Calculated properties

| formula | symmetry | case | functional | remark | result |
|---|---|---|---|---|---|
| BaAu2 | P6/mmm | on the lattice of BaGe2 | MACE-MPA-0 (machine-learned potential) | - | second-order elastic constant C44 13.15 GPa; isotropic Poisson ratio (VRH) 0.423 |
| H6SeSBr2 | R3m | -0.5% (0001) biaxial strain | sX-LDA | - | computed band gap 4.92 eV |
| NiTiO3 | R32 | R32 chemical order, 12% hetero-pairs | PBEsol+DMFT | - | computed band gap 2.27 eV |
| Ga3Sc5N7P | P3m1 | - | DFT (r2SCAN) | - | ρ 4.079 g/cm^3; average distance from each atom to its closest neighbor 2.063 Å; unit-cell parameter a 3.442 Å; lattice parameter c 22.34 Å; average distance from the Sc site to its first coordination shell 2.095 Å |
| Ti2PdCuGa4 | Amm2 | - | DFT (r2SCAN) | - | ρ 7.431 g/cm^3; average distance from each atom to its closest neighbor 2.543 Å; unit-cell parameter a 6.219 Å; cell length b 4.005 Å; lattice parameter c 9.772 Å; ⟨dNN⟩ (Cu site, 9-fold coordination) 2.610 Å |
| ordered NiGe0.5Si0.5 | Pmc2_1 | uniaxially strained by +0.8% along [100] | DFT (r2SCAN) | doubtful: the k-mesh, or the interpolation on it, may be too coarse | DOS within ~0.2 eV of EF 0.272 states/eV per atom |
| Ag3TaS3Te | R3m | - | DFT (r2SCAN) | - | bulk modulus 23 GPa |
| ordered RuAs1.5P0.5 | Pm | +2.4% (001) biaxial strain | DFT (r2SCAN) | - | strain energy per atom 21.65 meV atom⁻¹; direction-averaged in-plane stress σip (positive for tension) 8.615 GPa |
| SbAlCl6 | C2/m | - | GW (G0W0@r2SCAN) | - | computed band gap 6.10 eV |
| W4S7Te | P3m1 | - | rVV10 | without LO-TO splitting | highest optical phonon frequency at Γ 410 cm^-1 |
| KBaAgHfS4 | P-42c | - | DFT (r2SCAN) | - | E_form -1.52 eV per atom |
| CaPb3 | Pm-3m | - | DFT-PBEsol | doubtful | DOS within ~0.2 eV of EF 0.493 states/eV per atom; average vF 4.935 10⁵ m/s |